Simulation summary

Formula	Case	Method	Remark	¹⁷O C_Q [MHz]	EFG asymmetry parameter η
a-InGaZnO4 (cooling rate 3 K/ps)	O atom (bonded to 2 In and 1 Ga; 2.83 Å from the defect) at interstitial H (charge +1; as a hydroxyl; nearest metals Ga at 2.5 Å, Ga at 2.6 Å, In at 2.6 Å, In at 2.7 Å and In at 2.7 Å)	r2SCAN	such values missed their lab check; a learned potential made the glass	3.82	0.77